DFT results

compound  theory  remark  energy difference ΔE per cation relative to the parent oxide crystal [eV]
a-SiO2/a-HfO2 interface with Mo–Ta oxide interlayer (cation ratio 50:50)  DFT-r2SCAN  a learned potential made the glass  0.048